Simulation summary

When the reaction Si-O + H2O → Si-OH + H-O of one molecule with one Si-O bond in a-SiO₂ (at one 1.62 Å bond picked as typical, with the attacked Si bonded to 4 O, and the leaving O to 2 Si at an angle of 128° to the bond) is calculated with rev-vdW-DF2 on r2SCAN+rVV10 geometries (remark: barely checked against measurements; a learned potential made the glass; probably about 0.2 eV too low, to judge by coupled cluster on molecules), the transition-state energy (relative to the free gas and the empty glass) is 1.08 eV and the activation barrier (from the molecule's lowest state beside the bond) is 1.35 eV. When LiPt (P-6m2) is calculated with LAK (remark: not checked against measurements), the ballistic conductance per area (across the (0001) plane) is 0.242 ×10¹⁵ S/m², the ballistic conductance per area (across the (10-10) plane) is 0.899 ×10¹⁵ S/m², the ballistic conductance per area (across the (11-20) plane) is 0.949 ×10¹⁵ S/m², the ballistic conductance per area (across the (10-11) plane) is 0.803 ×10¹⁵ S/m² and the ballistic conductance per area (mean over all planes) is 0.769 ×10¹⁵ S/m².